DFT results

- two-atom system of uncharged Re and Pb in free space, lowest-energy state found, with respect to the isolated atoms: scalar-relativistic r2SCAN (remark: not checked against measurements; lacks spin-orbit coupling, which matters here) interatomic potential at 1.2 Å 149.1 eV, interatomic potential at 1.3 Å 98.37 eV, interatomic potential at 1.4 Å 65.29 eV, interatomic potential at 1.5 Å 42.91 eV, interatomic potential at 1.6 Å 28.15 eV, interatomic potential at 1.8 Å 10.78 eV
- C6* chain scission to 2 CCC* on Rh(211), chain-C6: a chain of bare carbon atoms: harmonic transition-state theory on r2SCAN+rVV10//rev-vdW-DF2 (remark: the same calculation in rev-vdW-DF2 missed its lab check on barriers; the slab's lower magnetic state isn't used) lg(k_fwd/s⁻¹) at 200 °C -0.7, lg(k_fwd/s⁻¹) at 300 °C 1.8, lg(k_fwd/s⁻¹) at 400 °C 3.6, log10(k_rev/s⁻¹) at 300 °C, per site at unit coverages -0.1
- the gas-phase dissociative electron attachment e⁻ + OsBr3 → OsBr2⁻ + Br: ωB97M-V//ωB97X-D3(BJ) (remark: not checked against measurements) thermochemical threshold at 0 K -0.46 eV
- amorphous Al2O3 with 7.2 OH/nm², reaction O-H* + MoOF4 → O-MoOF3* + HF at a full inhibitor layer of bis(dimethylamino)dimethylsilane (bound by SiMe2(NMe2)2 + H* → SiC4H12N* + C2H7N; 1.8 per nm²), at a gas pressure of 10 Pa, in a 1.11 nm² simulation cell: transition-state theory on HSE06-D3(BJ)//r2SCAN+rVV10 (remark: not checked against measurements; a higher saddle may lie on the way; one patch of a glass that a learned potential made; the slab has a lower form; with estimated vibrations) log10 of the site-normalized net reaction rate in s⁻¹ at 250 °C, with competing channels neglected 4.2, log10 of the site-normalized net reaction rate in s⁻¹ at 400 °C, with competing channels neglected 4.2, log10 of the site-normalized net reaction rate in s⁻¹ at 550 °C, with competing channels neglected 4.0
- amorphous In-Zn-O with In:Zn = 1:1, Zn atom (bonded to 5 O at 1.98 to 2.32 Å), defect-free, melt-quenched sample 1: r2SCAN with semicore states (remark: such values missed their lab check; a learned potential made the glass) ⁶⁷Zn NMR quadrupolar coupling parameter C_Q 35.4 MHz
- gas-phase dissociative electron attachment e⁻ + PMe2Ph → PMePh⁻ + CH3: r2SCAN-D4//ωB97X-D3(BJ) (remark: not checked against measurements) thermochemical threshold at 0 K 1.41 eV
- amorphous mixed oxide of indium, gallium and zinc in the atomic proportions 5:1:6, In atom (neighbours O at 2.11, 2.12, 2.13, 2.15 and 2.25 Å; nearest metal Zn at 2.99 Å; 2.02 Å from the defect) at an O vacancy holding one H (charge 0; as H on metal; the missing O was bonded to 2 In and 2 Zn; nearest metals In at 1.8 Å, In at 2.0 Å, In at 2.5 Å, Zn at 2.5 Å and Zn at 2.8 Å): r2SCAN (remark: a learned potential made the glass; it may ionize in a larger cell; this form is never the stable one in HSE06) l = 0 component of the spin population in the atom's PAW augmentation sphere 0.027 electrons, on-site p spin magnetisation within the PAW radius 0.030 electrons, spin-up minus spin-down d occupation in the atom's PAW sphere 0.012 electrons
- wurtzite GaN (P63mc), interstitial Zn, charge +2: r2SCAN Zn–N distance (4th to 6th nearest N atoms) 2.55 Å, bond-stretching force constant k between Zn and its 4th through 6th closest N atoms -0.4 eV/Å²
- atom of bromine bound to the Si termination of HfSi(210) (axes chosen so that b < c < a): detailed balance with unit sticking on rev-vdW-DF2 (remark: this method missed its lab check on binding energies) log10 k_des(200 °C) in s⁻¹ -23.1, log10 k_des(300 °C) in s⁻¹ -16.6, log10 k_des(400 °C) in s⁻¹ -12.1
- Ru(0001), with a quarter layer of O in hcp hollows (2×2), Mo atom (in Cl4Mo; bonded to 4 Cl, and to 3 Ru of the surface) of reacted MoCl5 (split into Cl4Mo (on Ru) and Cl (on Ru)), coverage 0.99 per nm²: r2SCAN+rVV10 (remark: other products may be lower) min. Mo-Cl bond distance 2.31 Å, maximum bond distance r_max(Mo–Cl) 2.43 Å, adsorbate–surface Mo–Ru bond length 2.66 Å, height above the topmost non-hydrogen atom of the adsorbate-free surface 1.0 Å
- Ni(CH2CHCH2)Cp adsorbed on Si-terminated NiSi2(111): r2SCAN+rVV10//rev-vdW-DF2 (remark: the same calculation in rev-vdW-DF2 missed its lab check on binding energies) harmonic Gibbs free energy of adsorption at 10 Pa and 200 °C -0.52 eV, harmonic Gibbs free energy of adsorption at 10 Pa and 300 °C -0.24 eV, harmonic Gibbs free energy of adsorption at 10 Pa and 400 °C 0.05 eV
- amorphous mixed oxide of indium, gallium and zinc in the atomic proportions 2:1:1, O atom (bonded to 3 In; 3.51 Å from the defect) at an O vacancy holding two H (charge +2; as one H on metal and a hydroxyl; the missing O was bonded to 3 In; nearest metals In at 1.9 Å, In at 2.1 Å, In at 2.3 Å, In at 3.1 Å and Ga at 3.3 Å): r2SCAN (remark: not checked against measurements; a learned potential made the glass; without the cell's charged background, about 0.2 eV higher per unit of positive charge; with the core hole its sign may differ) initial-state chemical shift of the O 1s binding energy from its mean in the defect-free film -0.56 eV, initial-state ΔBE(O 1s) vs. the same atom without the defect 0.34 eV
- tungsten (100) surface (bcc) with one chemisorbed or physisorbed nitrogen atom per cell, lateral cell area of 161 Å²: r2SCAN (remark: not checked against measurements; the bare face reconstructs in this cell) fraction of reflected electrons with conserved in-plane wavevector 0.65, share of reflected electrons that change band 0.36
- gas-phase reaction Ru(C2H5)Cp(CO) + Si(OH)(NH2)3 → RuH(OSi(NH2)3)(C2H5)Cp(CO), second reactant: a molecular model of a silanol on nitride; surface modeled: silicon nitride: ωB97X-D3(BJ) entropy of the singlet transition state relative to the separated reactants at 298 K and 1 bar -190.4 J/(mol K), vibrational zero-point component of Δ‡H on the singlet PES referenced to the separated reactants -3.6 kJ mol⁻¹
- interstitial H in amorphous In-Ga-Zn oxide (In:Ga:Zn = 1:1:2), charge +1, as a hydroxyl whose O is bonded to Ga at 1.87 Å, In at 2.16 Å, with the next O 1.57 Å from H: r2SCAN (remark: a learned potential made the glass; this method's wavenumbers just missed their lab check) harmonic ν(O-H) 2862 cm-1, d(O–H) 1.006 Å, Bader net charge on hydrogen 0.63 e
- the gas-phase protolysis NbI5 + HCl → NbClI4 + HI: transition-state theory with Eckart tunneling on PW6B95-D3(BJ)//ωB97X-D3(BJ) (remark: the same calculation in ωB97M-V missed its lab check on rates) log10 k at 100 °C (high-pressure limit, k in cm³ molecule⁻¹ s⁻¹) -15.8, log10 k at 200 °C (high-pressure limit, k in cm³ molecule⁻¹ s⁻¹) -15.3, log10 k at 300 °C (high-pressure limit, k in cm³ molecule⁻¹ s⁻¹) -14.9, log10 k at 400 °C (high-pressure limit, k in cm³ molecule⁻¹ s⁻¹) -14.6
- amorphous InGaZnO4 (a-InGaZnO4), Ga atom (bonded to 4 O; 3.55 Å from the defect) at an O vacancy holding two H (charge 0; as two H on metals; the missing O was bonded to 1 In and 2 Ga; nearest metals Ga at 2.0 Å, Ga at 2.0 Å, In at 2.4 Å, Zn at 2.9 Å and Zn at 3.0 Å): HSE06 on r2SCAN geometries (remark: such values missed their lab check; a learned potential made the glass) ⁷¹Ga quadrupolar coupling constant C_Q -5.8 MHz
- amorphous Si28B24N54C8H10 cell representing SiBCN with 8 at.% H, one He atom, static geometry at the minimum-energy site of one simulation cell, centre 3.03 Å from the closest atom of the guest-free glass, closest contact He···H = 3.03 Å: r2SCAN+rVV10 (remark: the glass is a bond-switching model) rigid-host harmonic ω_max of the guest 110 cm-1
- gas-phase dissociative ionization e⁻ + PH2(OEt) → PH(OEt)⁺ + H + 2 e⁻: B2GP-PLYP-D3(BJ)//ωB97X-D3(BJ) (remark: not checked against measurements) thermochemical threshold at 0 K 10.88 eV
- Pca2_1 HfO2 (101) slab in vacuum (3 cation layers), bulk P ∥ c, clean slab, +/− faces set by P as cut: r2SCAN+rVV10 (remark: not checked against measurements; the film left that phase as it relaxed, and what it became depends on the search) average M–O_2c bond length on the positive polar face 1.99 Å, mean Bader charge qB of μ_2-O at the surface on the positive side of the polarization -1.24 e, average M–O_3c bond length on the positive polar face 2.13 Å, mean Bader charge qB of μ_3-O at the surface on the positive side of the polarization -1.31 e
- zinc blende Si0.5Ge0.5 (F-43m, cubic), pair made of a Si-site vacancy and P on the Si site, an ordered alloy, charge 0, spin 1/2, about C1 symmetry, nucleus: Si with 4 Ge at 2.40 to 2.41 Å, 2.4 Å from the atom with the most spin: PBEsol on HSE06 geometries (remark: the ground state is unsure; the isotropic part lacks core polarization) Si-29 contact hyperfine constant -9.75 MHz, axial component b of the ²⁹Si hyperfine tensor (A∥ = a + 2b) -3.97 MHz
- cubic AlAs (F-43m, cubic), (111) ISF, 2% biaxial compressive strain in the plane: r2SCAN (remark: not checked against measurements) fault energy per unit area 17.1 mJ/m²
- gaseous BMe(OMe)⁺, singlet, cation of: methoxo(methyl)boron: ωB97X-D3(BJ) ZPE correction 2.250 eV
- amorphous SiO2 with 4.1 OH per nm², C atom (in C6H16HfN2; bonded to 3 H and C; one of 2 alike) of the adsorbed product of the step O-H* + O-Hf(NEtMe)3* → (O)2Hf(NEtMe)2* + HNEtMe (earlier: Hf(NEtMe)4 binds at O-H and loses NEtMe as HNEtMe), coverage 0.69 per nm²: HSE06 ΔSCF on r2SCAN+rVV10 geometries (remark: its lab check passed, but had no case like this; one small patch, and a learned potential made the glass; the surface is metastable, as it has a lower form; the product may have lower forms) BE(C 1s) relative to E_vac of the surface prior to adsorption (single-line experimental calibration) 289.83 eV